We ran DFT (r2SCAN) on Au migration by the vacancy mechanism in MoP (P-6m2) (on Mo's site, paired with a vacancy of Mo) (remark: not checked against measurements; a structure wasn't relaxed in its final electronic state) and found that its solute-vacancy binding energy (positive if they attract) is 0.39 eV.
When Pt diffusion by exchange with a vacancy in MoC (P-6m2) (on Mo's site, paired with a vacancy of Mo) is calculated with PBEsol on r2SCAN geometries (remark: not checked against measurements), the solute-vacancy binding energy (positive if they attract) is 0.75 eV.
When Pd diffusion by exchange with a vacancy in RhAl (Pm-3m) (on Al's site, paired with a vacancy of Al) is calculated with PBEsol on r2SCAN geometries (remark: not checked against measurements; may not be converged with the cell's size), the solute-vacancy binding energy (positive if they attract) is -0.17 eV.
When Au diffusion by exchange with a vacancy in ZrSi2 (Cmcm) (on Zr's site, paired with a vacancy of Zr, axes c < a < b) is calculated with RPBE on r2SCAN geometries (remark: not checked against measurements), the solute-vacancy binding energy (positive if they attract) is 0.10 eV.
When Li diffusion by exchange with a vacancy in MoN (Pnma) (on Mo's site, paired with a vacancy of Mo, axes b < c < a) is calculated with RPBE on r2SCAN geometries (remark: not checked against measurements; the perfect host can distort, which makes this less sure; a structure wasn't relaxed in its final electronic state), the solute-vacancy binding energy (positive if they attract) is 0.00 eV.
When Ir diffusion by exchange with a vacancy in V2N (P-31m) (on V's site, paired with a vacancy of V) is calculated with DFT (r2SCAN) (remark: not checked against measurements), the solute-vacancy binding energy (positive if they attract) is 0.52 eV.
We ran RPBE on r2SCAN geometries on Ru migration by the vacancy mechanism in Mo3Al (Pm-3n) (on Mo's site, paired with a vacancy of Mo) (remark: not checked against measurements) and found that its solute-vacancy binding energy (positive if they attract) is 0.33 eV.
When Cd diffusion by exchange with a vacancy in Ti3SiC2 (P63/mmc) (on Si's site, paired with a vacancy of Si) is calculated with optB86b-vdW on r2SCAN geometries (remark: not checked against measurements), the solute-vacancy binding energy (positive if they attract) is -0.03 eV.